Computed values

a-SiO₂ with a surface OH coverage of 4.1 per nm², reaction C6H4N3* + H2O → benzotriazole + OH* at a full inhibitor layer of benzotriazole (bound by benzotriazole + OH* → C6H4N3* + H2O; 2.1 per nm²), 1.45 nm² supercell, gas pressure 10 Pa / transition-state theory on HSE06-D3(BJ)//r2SCAN+rVV10 (remark: r2SCAN+rVV10 missed its lab check on layers' densities and losses; a higher saddle may lie on the way; one patch of a glass that a learned potential made; the slab has a lower form) / log10 of the site-normalised net rate (s⁻¹) at 150 °C, parallel reactions not considered -0.1 / log10 of the site-normalised net rate (s⁻¹) at 250 °C, parallel reactions not considered 0.0 / log10 of the site-normalised net rate (s⁻¹) at 350 °C, parallel reactions not considered 0.1 / log10 of the site-normalised net rate (s⁻¹) at 450 °C, parallel reactions not considered 0.2
an isolated pair of neutral Cr and Au atoms, lowest electronic state found, relative to the separate atoms / scalar-relativistic LDA (remark: not checked against measurements) / interaction energy at a separation of 0.7 Å 730.6 eV / interaction energy at a separation of 0.8 Å 420.6 eV / interaction energy at a separation of 0.9 Å 251.3 eV / interaction energy at a separation of 1 Å 154.0 eV / interaction energy at a separation of 1.1 Å 95.84 eV / interaction energy at a separation of 1.2 Å 60.54 eV
W on Ta's site in amorphous TaN, mean over sites / r2SCAN (remark: a learned potential made the glass) / net atomic charge of W from Bader analysis 1.36 e / volume assigned to tungsten by Bader partitioning of the charge density 13.5 Å³ / on-site magnetic moment of W 0.0 μB / distance from W to its nearest neighbor 2.04 angstrom
cubic AsGa, B atom occupying an As lattice site / DD-RSH-CAM / minimum B–Ga interatomic distance in charge state -1 2.09 angstrom / off-centre displacement of the B atom at charge -1 0.01 angstrom / minimum B–Ga interatomic distance in charge state -2 2.09 angstrom / off-centre displacement of the B atom at charge -2 0.04 angstrom
SiI₂N(C(CH₃)(NCH₃))(CH₃) fragment on the CoSi₂(111) surface terminated by Si / rev-vdW-DF2 (remark: this method missed its lab check) / formation energy relative to CH₄(g), NH₃(g), SiH₄(g), HI(g) and H₂(g) 0.26 eV
vacuum-separated Hf₀.₅Zr₀.₅O₂ (001) slab containing 2 cation planes and constructed from the non-centrosymmetric orthorhombic structure (space group Pca2_1), c as the polar axis, Hf layers alternating with Zr layers, 26 Å² surface cell with 1 H⁺ bound to the negative side and 1 OH⁻ to the positive side / HSE06 on r2SCAN+rVV10 geometries (remark: this method missed its lab check; it may have no barrier to the lower form; sensitive to the arrangement of H; only metastable; the k-mesh can miss a band edge) / E_vac − E_VBM(bulk) at the positive polar surface 7.71 eV / depth of the bulk valence band maximum below the vacuum level of the negative polar face 7.34 eV
beta-N₄Si₃, Mn atom occupying a Si lattice site, net spin moment: 4 μB for charge -1, 5 μB for charge -2 / r2SCAN (remark: such energies were too low in their lab check) / vertical emission energy for radiative capture of an electron by the defect in charge state -1 1.65 eV / E_abs for electron photoemission to the conduction band from q = -2 (vertical) 3.12 eV / vertical photoluminescence energy for hole capture at charge -2 1.87 eV / vertical excitation energy from the VBM to the defect level, initial charge state -1 3.34 eV
aluminum nitride AlN (space group P6₃mc), 1/3[-12-10](10-10) slip, interplanar spacing 1.79 Å at the slip plane, free-hole concentration 2×10²⁰ cm⁻³ / PBEsol on r2SCAN geometries (remark: not checked against measurements) / unstable stacking-fault energy, relaxed only along the normal 2458 mJ/m²
Chevrel phase InMo₆S₈, DFT-r2SCAN optimised crystal structure / HSE06 + Boltzmann transport with a constant mean free path (remark: the same calculation in r2SCAN missed its lab check; the mean Hall coefficient's sign depends on the scattering that is assumed) / apparent carrier concentration from the magnitude of the mean Hall coefficient at 295 K 0.867 ×10²² cm⁻³ / ratio of Hall mobility to mean free path (in nm) at 295 K 1.62 cm2/V·s
dissociation of SiH₃OCH(CH₂N(CH₃)₂)(CH₃)* into dmap* and SiH₃* on Ni/Si-terminated NiSi(111), dmap: 1-dimethylamino-2-propoxide / rev-vdW-DF2 (remark: this method missed its lab check; the path may rise further; it probably has a faster way to split; only an estimate, as no saddle converged) / energy barrier for the surface reaction from the adsorbed initial state 0.49 eV / TS energy vs. gas-phase reactant -0.65 eV
rutile TiO₂ with 2 Ti replaced by Al and 1 oxygen vacancy in a supercell of 16 formula units, lowest arrangement found, (101) film strained 50% of the way to the lattice of RuO2, space group P1, the ideal rutile cell's axes, single domain at 0 K and fixed strain / PBEsol (remark: the same calculation in r2SCAN+rVV10 missed its lab check; the rutile cell can't hold a distortion that may lower it; for one orientation of the dopants; seems to include a switch that may be irreversible; the cell is polar, so this may be a frozen ferroelectric's response; undoped rutile TiO2 comes out much too soft) / out-of-plane ε_r between E = −1 and +1 MV/cm 229 / polarisation response to a 1 MV/cm field normal to the film, in the less polarisable sense 12.41 μC cm⁻² / energy density ∫E dP on charging to 1 MV/cm in the stiffer of the two out-of-plane directions 4.98 J/cm³
pristine bixbyite In₂O₃(111) surface, ligand transfer O* + SF4 → O-SF3* + F*, which hands F to a top In atom (originally bonded to 5 O), 1.78 nm² surface cell / ωB97M-V//r2SCAN+rVV10 (remark: not checked against measurements; a lower path may exist; the ligand ends on another atom) / activation energy from the adsorbed state 0.12 eV / transition state energy with respect to the separated reactants -0.74 eV / largest cumulative energy rise between any state and a later one on the reaction pathway 0.12 eV
I₂MoO₂ (space group C2/c) / optB88-vdW//rev-vdW-DF2 (remark: not checked against measurements; has imaginary modes; its phonons are doubtful) / harmonic enthalpy of formation at 298 K from solid Mo, O₂ gas at 1 bar and I2 gas at 1 bar -1.439 eV atom⁻¹
substitutional I at a top-layer Si site of the Si-terminated ZrSi₂(021) surface, axes c < a < b, I relaxes off the site / r2SCAN+rVV10 on rescaled rev-vdW-DF2 geometries (remark: the same calculation in rev-vdW-DF2 missed its lab check on pure metals) / substitution energy ΔE_sub (I source: HI gas minus 0.5 H₂, Si sink: solid Si) -2.16 eV / segregation energy relative to the equivalent site 5.6 Å below the surface (negative if this site is favored) -5.30 eV
interstitial fluorine in amorphous indium gallium zinc oxide (In:Ga:Zn = 2:1:2), site occupied as fluoride at defect charge -1, F lying 2.18 Å from one Zn and 2.30 and 2.45 Å from two In cations, electron chemical potential at the CBM, ½F₂ reference state / HSE06 (remark: a learned potential made the glass; not checked against measurements; one site in one model) / ΔE_f (charge -1) -2.96 eV
gas-phase DEA pathway from C₂F₅CH₂OH to the fragment anion OH⁻ and its neutral counterpart CF₃CF₂CH₂, parent molecule: 2,2,3,3,3-pentafluoro-1-propanol / r2SCAN-D4//ωB97X-D3(BJ) (remark: not checked against measurements) / minimum energy thermochemically required for the reaction at 0 K 2.09 eV
amorphous InGaZnO4, In atom (bonded to 5 O; 2.67 Å from the defect) at an O vacancy (charge 0; the missing O was bonded to 2 In and 1 Ga; nearest metals Ga at 1.7 Å, In at 1.9 Å, In at 2.7 Å, In at 3.5 Å and In at 3.6 Å) / r2SCAN (remark: not checked against measurements; a learned potential made the glass; with the core hole its sign may differ) / initial-state chemical shift of the In 1s binding energy from its mean in the defect-free film 0.29 eV / In 1s binding energy shift in the initial-state approximation, relative to the same atom without the defect 0.37 eV
molybdenum carbide MoC (space group P-6m2), shear displacement by [0001] across the (01-10) plane / r2SCAN (remark: not checked against measurements) / unstable stacking-fault energy, relaxed only along the normal 2397 mJ/m² / position of the unstable stacking fault as a fraction of the slip vector (normal relaxation only) 0.5 / theoretical shear strength from the maximum slope of the γ-surface slip path, with relaxation only perpendicular to the slip plane 31.43 GPa
lithium–rhenium neutral-atom pair in isolation, lowest electronic state found, relative to the separated-atom limit / scalar-relativistic MP2 (remark: not checked against measurements; lacks spin-orbit coupling, which matters here; less sure, as one determinant describes the pair poorly) / interaction energy at a separation of 2.2 Å 0.238 eV
clean (0001) facet of Ru, reaction Ru(cymene)(chd) → C16H21Ru* + H* (by C-H scission; Ru(cymene)(chd) = (1,3-cyclohexadiene)(p-cymene)ruthenium) at a full inhibitor layer of aniline (bound by aniline → C6H6N* + ½ H2; 1.9 per nm²), 1.57 nm² supercell / rev-vdW-DF2//r2SCAN+rVV10 (remark: not checked against measurements) / E_TS relative to the separated reactants 0.00 eV / activation barrier from the adsorbed state 0.99 eV / change in transition-state energy on inhibition, inhibited minus uninhibited, most favourable site on each surface 1.83 eV / reaction energy to the adsorbed products, relative to the separated reactants -0.54 eV
wurtzite GaN with La replacing Ga at the 180° domain wall on (21-30), IDB* domain wall, kink-to-kink distance 2½ cells, step carried by the kinks already present, charge state q = 0, planar defect density of 1 per 87 Å² of wall / r2SCAN on r2SCAN+rVV10 geometries (remark: not checked against measurements) / E_b to the domain wall (positive if attractive) 0.158 eV / absolute energy difference between the two domains 0.000 eV
substitutional H on an O site in amorphous indium zinc oxide (In/Zn = 2/1), average of 6 sites, each coordinated by 3 In / HSE06 (remark: a learned potential made the glass; not checked against measurements) / energy of reaction per H for incorporation of H from H₂ gas into the vacancy, q = 0 before and +1 after filling, E_F at CBM (negative = exothermic) -0.46 eV / energy of reaction per H for incorporation of H from H₂ gas into the vacancy, q = +2 before and +1 after filling, E_F at CBM (negative = exothermic) -0.04 eV
gas-phase reaction Pb(OEt)2 → PbH(OEt) + MeCHO / r2SCAN-D4//PBE0-D3(BJ) (remark: not checked against measurements) / reaction enthalpy at 298 K 131.3 kJ mol⁻¹
polar orthorhombic (Pca21) Hf0.5Zr0.5O2 with Fe on 18.8% of the cation sites and compensating vacancies on 4.69% of the O sites, stress-free, one quasi-random Hf13Zr13Fe6O61 cell, uniform polarization reversal with oxygen crossing the cation planes, through Pbcm / r2SCAN (remark: the same calculation in r2SCAN+rVV10 missed its lab check; an electronic state is unsure; real films switch at far lower fields) / forward intrinsic coercive field (maximum-slope estimate from the switching path) 14.1 MV/cm / intrinsic coercive field from max. dE/dP along the path, backward switching 13.0 MV/cm
gas-phase reaction Al(N(CH3)2)(C2H5)2 → AlH(N(CH3)2)(C2H5) + C2H4 / RPBE//PBE0-D3(BJ) (remark: the same calculation in ωB97M-V missed its lab check) / reaction enthalpy at 298 K 90.6 kJ mol⁻¹
L12 Al₃Sc (space group Pm-3m), W atom occupying a Sc lattice site / RPBE (remark: not checked against measurements) / principal value of the isotropic elastic dipole tensor, P (positive = expansive) -5.5 eV
H-terminated Si(110) (one H per top-layer Si atom), C atom (in C2H5O2; bonded to H, 2 O and C) of reacted acetic acid (turned into C2H5O2 (with H from the slab, on Si)), adsorption density 0.80 nm⁻² / r2SCAN on r2SCAN+rVV10 geometries (remark: other products may be lower) / ground-state Bader charge of C 1.04 e / Bader charge on C in the core-hole state, including the charge of the hole -0.06 e / gain in QTAIM electron population of the adsorbate due to the core hole (exaggerates the charge transfer) 0.17
amorphous InZnO_x (In/Zn = 1/3), O atom (bonded to 2 In and 2 Zn; 3.56 Å from the defect) at interstitial H (charge +1; as a hydroxyl; nearest metals Zn at 2.1 Å, Zn at 2.4 Å, In at 2.6 Å, In at 2.7 Å and Zn at 2.7 Å) / r2SCAN (remark: such values missed their lab check; a learned potential made the glass; includes a lasting rearrangement of the glass) / nuclear quadrupole coupling constant C_Q of ¹⁷O 3.07 MHz / η_Q 0.33
a-InGaZnO (In:Ga:Zn = 1:2:1), O atom (bonded to 2 In and 1 Ga; 3.23 Å from the defect) at an O vacancy (charge 0; the missing O was bonded to 1 In and 2 Ga; nearest metals Ga at 1.4 Å, In at 1.7 Å, Ga at 2.9 Å, Zn at 3.3 Å and Ga at 3.4 Å) / HSE06 on r2SCAN geometries (remark: such values missed their lab check; a learned potential made the glass) / nuclear quadrupole coupling constant C_Q of ¹⁷O 5.88 MHz
HfCl₄/Cu(100), clean surface, molecular adsorption, coverage 0.99 nm⁻² / r2SCAN+rVV10 (remark: this method missed its lab check) / adsorption energy, negative when adsorption is favourable -1.71 eV
2H-phase WS₂ (P63/mmc) with 2% Ta-for-W substitution (dopant concentration 3.7×10²⁰ cm⁻³), non-SOC calculation, bulk layered phase, ordered array of charge-neutral dopants, undoped lattice constants from r2SCAN+rVV10 / LAK on r2SCAN+rVV10 geometries (remark: the same calculation in HSE06 missed its lab check) / computed doping-induced change in the separation of the host-like conduction and valence band edges -0.030 eV
Mo(110)-(2×1)-O (θ = 1/2, 3-fold hollow sites), F atom (in F5W; bonded to W, and to Mo of the surface; one of 2 alike) of the adsorbed product of the step WF6 → WF5* + F*, adsorption density 0.89 nm⁻² / RPBE ΔSCF on r2SCAN+rVV10 geometries (remark: its lab check passed, but had no case like this; the product may have lower forms) / F 1s core-level binding energy relative to E_F (calibrated against one experimental peak) 684.32 eV